Simulation summary

r2SCAN, for the best-conducting or the mean polarisation predicts that Ca₂Cu₇ (R-3m) has an energy of the lowest plasmon for the best-conducting or the mean polarisation of 8.26 eV.
r2SCAN, for the best-conducting or the mean polarisation predicts that MgAl7 (Fm-3m) (wavelength: 555, thickness: 10) has an energy of the lowest plasmon for the best-conducting or the mean polarisation of 15.61 eV.
r2SCAN+rVV10, for the best-conducting or the mean polarisation predicts that Sc₅SbSe₄ (Immm) (remark: above a zero of ε1 at 1.86 eV that is too damped to count) has an energy of the lowest plasmon for the best-conducting or the mean polarisation of 17.85 eV.
r2SCAN, for the best-conducting or the mean polarisation gives Ca₂NiSi (R3m) (remark: above a zero of ε1 at 3.82 eV that is too damped to count) an energy of the lowest plasmon for the best-conducting or the mean polarisation of 11.70 eV.
r2SCAN, for the best-conducting or the mean polarisation gives Mg₂NiIr₅B₂ (P4/mbm) (remark: above a zero of ε1 at 2.09 eV that is too damped to count) an energy of the lowest plasmon for the best-conducting or the mean polarisation of 23.80 eV.
r2SCAN, for the best-conducting or the mean polarisation predicts that HfCoGa₅ (P4/mmm) (remark: above a zero of ε1 at 2.00 eV that is too damped to count) has an energy of the lowest plasmon for the best-conducting or the mean polarisation of 15.47 eV.
r2SCAN+rVV10, for the best-conducting or the mean polarisation gives Ti₅Sn₃ (P6₃/mcm) (remark: above a zero of ε1 at 0.85 eV that is too damped to count) an energy of the lowest plasmon for the best-conducting or the mean polarisation of 16.57 eV.
r2SCAN, for the best-conducting or the mean polarisation gives Y₃MgAl (P4₂nm) (wavelength: 555, thickness: 200) (remark: above a zero of ε1 at 0.35 eV that is too damped to count) an energy of the lowest plasmon for the best-conducting or the mean polarisation of 12.36 eV.
PBEsol, for the best-conducting or the mean polarisation predicts that AlNb₃N₄ (Pm-3m) (wavelength: 800, thickness: 10) (remark: above a zero of ε1 at 3.32 eV that is too damped to count) has an energy of the lowest plasmon for the best-conducting or the mean polarisation of 20.52 eV.
PBEsol, for the best-conducting or the mean polarisation predicts that Sc₃Co₂Ge₃ (Cmcm) (wavelength: 633, thickness: 10) (remark: above a zero of ε1 at 1.03 eV that is too damped to count) has an energy of the lowest plasmon for the best-conducting or the mean polarisation of 16.65 eV.
r2SCAN, for the best-conducting or the mean polarisation gives BaMg₆Zn₂ (P2/m) an energy of the lowest plasmon for the best-conducting or the mean polarisation of 10.23 eV.
r2SCAN, for the best-conducting or the mean polarisation gives Hf₂Zn₃ (Cmcm) (remark: above a zero of ε1 at 2.89 eV that is too damped to count) an energy of the lowest plasmon for the best-conducting or the mean polarisation of 16.30 eV.
r2SCAN, for the best-conducting or the mean polarisation predicts that Sc4Ga2O (I4/mmm) (remark: above a zero of ε1 at 0.27 eV that is too damped to count) has an energy of the lowest plasmon for the best-conducting or the mean polarisation of 13.54 eV.
PBEsol, for the best-conducting or the mean polarisation predicts that TiTa (P4/nmm) (wavelength: 555, thickness: 200) (remark: above a zero of ε1 at 2.07 eV that is too damped to count) has an energy of the lowest plasmon for the best-conducting or the mean polarisation of 13.53 eV.
r2SCAN, for the best-conducting or the mean polarisation gives half-Heusler MgPtSb (F-43m) an energy of the lowest plasmon for the best-conducting or the mean polarisation of 2.15 eV.
r2SCAN, for the best-conducting or the mean polarisation predicts that La2SI2 (R-3m) (remark: above a zero of ε1 at 0.19 eV that is too damped to count) has an energy of the lowest plasmon for the best-conducting or the mean polarisation of 1.81 eV.
r2SCAN+rVV10, for the best-conducting or the mean polarisation predicts that Y2Co3 (Cmce) (remark: above a zero of ε1 at 0.50 eV that is too damped to count) has an energy of the lowest plasmon for the best-conducting or the mean polarisation of 13.48 eV.
r2SCAN, for the best-conducting or the mean polarisation predicts that Nb₅SiB₂ T2 phase (remark: above a zero of ε1 at 0.47 eV that is too damped to count) has an energy of the lowest plasmon for the best-conducting or the mean polarisation of 21.49 eV.
r2SCAN, for the best-conducting or the mean polarisation gives Ti₆CN (P-31c) (remark: above a zero of ε1 at 0.16 eV that is too damped to count) an energy of the lowest plasmon for the best-conducting or the mean polarisation of 17.30 eV.
r2SCAN, for the best-conducting or the mean polarisation predicts that La₃AlO (Pm-3m) (remark: above a zero of ε1 at 1.03 eV that is too damped to count) has an energy of the lowest plasmon for the best-conducting or the mean polarisation of 8.47 eV.
r2SCAN, for the best-conducting or the mean polarisation predicts that Ru₂FeSi (Fm-3m) (remark: above a zero of ε1 at 0.89 eV that is too damped to count) has an energy of the lowest plasmon for the best-conducting or the mean polarisation of 20.42 eV.
r2SCAN, for the best-conducting or the mean polarisation gives Mg₁₃Ir₃ (R-3c) an energy of the lowest plasmon for the best-conducting or the mean polarisation of 13.02 eV.
r2SCAN, for the best-conducting or the mean polarisation gives Zr3InC2 (P63/mmc) (remark: above a zero of ε1 at 1.27 eV that is too damped to count) an energy of the lowest plasmon for the best-conducting or the mean polarisation of 15.96 eV.
r2SCAN, for the best-conducting or the mean polarisation gives Co₂CuGe₂ (Pmma) (remark: above a zero of ε1 at 2.27 eV that is too damped to count) an energy of the lowest plasmon for the best-conducting or the mean polarisation of 18.48 eV.
r2SCAN, for the best-conducting or the mean polarisation gives Sc₃RuC₄ (Immm) (remark: above a zero of ε1 at 0.75 eV that is too damped to count) an energy of the lowest plasmon for the best-conducting or the mean polarisation of 10.84 eV.
r2SCAN+rVV10, for the best-conducting or the mean polarisation predicts that CaAu6Bi2 (P3m1) (remark: above a zero of ε1 at 0.27 eV that is too damped to count) has an energy of the lowest plasmon for the best-conducting or the mean polarisation of 11.27 eV.
PBEsol, for the best-conducting or the mean polarisation gives La2Te (Pnma) (wavelength: 633, thickness: 10) (remark: above a zero of ε1 at 2.47 eV that is too damped to count) an energy of the lowest plasmon for the best-conducting or the mean polarisation of 12.42 eV.
r2SCAN+rVV10, for the best-conducting or the mean polarisation predicts that YGe₃ (Cmcm) has an energy of the lowest plasmon for the best-conducting or the mean polarisation of 16.19 eV.
r2SCAN+rVV10, for the best-conducting or the mean polarisation gives HfTi4Te10 (C2/m) (remark: above a zero of ε1 at 0.51 eV that is too damped to count) an energy of the lowest plasmon for the best-conducting or the mean polarisation of 17.69 eV.
r2SCAN, for the best-conducting or the mean polarisation predicts that Sr₂Au₃Bi (P2₁/m) (remark: above a zero of ε1 at 0.81 eV that is too damped to count) has an energy of the lowest plasmon for the best-conducting or the mean polarisation of 10.81 eV.
r2SCAN, for the best-conducting or the mean polarisation gives Ni3ZnSi2 (P1) (remark: above a zero of ε1 at 0.73 eV that is too damped to count) an energy of the lowest plasmon for the best-conducting or the mean polarisation of 19.69 eV.
r2SCAN, for the best-conducting or the mean polarisation predicts that Ca₃AuN (Pm-3m) (remark: above a zero of ε1 at 1.94 eV that is too damped to count) has an energy of the lowest plasmon for the best-conducting or the mean polarisation of 6.78 eV.